Calculated properties

With GGA-PBEsol, we obtain for a sheet of Ta3Br6Cl2 (remark: doubtful: the cell and its end members may not have kept one structure) an enthalpy of mixing from the two-dimensional end members Ta3Br8 and Ta3Cl8 of the same structure type of 13.89 meV/atom.